With PBEsol on r2SCAN geometries, we obtain for O on N's site (1.2 Å into the electrode from the electrode's outer plane that the polarization points towards; nearest its centre are O at 0.0 Å, Ti at 2.1 Å and Ti at 2.1 Å) in a stack of TiN(111)/orthorhombic Hf0.5Zr0.5O2/TiN(111) stack (remark: atoms' shifts narrowly missed their lab check; one small model of the interface; the stack's own moments are left out) an initial-state Ti 2p binding-energy shift caused by the defect (mean over 2 atoms 2.1 Å from the defect's centre) of 0.08 eV, an initial-state Ti 2p binding-energy shift caused by the defect (mean over 2 atoms 2.2 Å from the defect's centre, the lower in value of 2 sorts there) of 0.07 eV, an initial-state Ti 2p binding-energy shift caused by the defect (one atom 2.2 Å from the defect's centre, the higher in value of 2 sorts there) of 0.14 eV, an initial-state Ti 2p binding-energy shift caused by the defect (one atom 2.3 Å from the defect's centre) of 0.06 eV, an initial-state N 1s binding-energy shift caused by the defect (mean over 7 atoms 3.0 Å from the defect's centre, the lower in value of 2 sorts there) of 0.05 eV and an initial-state N 1s binding-energy shift caused by the defect (one atom 3.0 Å from the defect's centre, the higher in value of 2 sorts there) of 0.10 eV. Calculations on a shorted parallel-plate capacitor made of (0001)-oriented WZ Al0.86B0.14N and (111)-oriented, nitrogen-terminated TaN electrodes (8 cation monolayers, zigzag-chain minority-cation order, rs-TaN epitaxially strained to the film, single-domain state) with r2SCAN+rVV10 (remark: not checked against measurements; an electrode reconstructed; an interface reacted) yield an out-of-plane zero-field polarization of the structure in the film's middle (counted from the layered hexagonal structure) of 140.6 μC/cm², an electric displacement field in the film's middle of 142.4 μC/cm² and an out-of-plane strain in the film's middle (relative to the bulk at the same in-plane lattice) of 0.2 %. With r2SCAN on HSE06 geometries, we obtain for Zr(Si)–Sn(Si) in α-quartz SiO2 (charge +1, spin 1/2, about C1 symmetry, nucleus: O with 1 Si at 1.61 Å and 1 Zr at 1.89 Å, 2.55 Å from the atom with the most spin) a quadrupole coupling eQVzz/h of ¹⁷O of -2.46 MHz and a net spin on the atom (in its Voronoi cell) of 0.043 electrons. Calculations on Li(Ga)–B(Ga) in GaN (charge -2, C1 symmetry, local vibrational mode: the 7th highest of 8 found about its light atoms, in a phonon gap) with r²SCAN (remark: its lab check passed, but had no case like this; further local modes may be missing) yield an isotope shift of the harmonic wavenumber (¹⁰B in place of ¹¹B at the defect's B) of 3.2 cm-1.